Calculated properties

Tl₂PaNpO₆ (I4/mmm) by r2SCAN => calculated band-gap energy 1.09 eV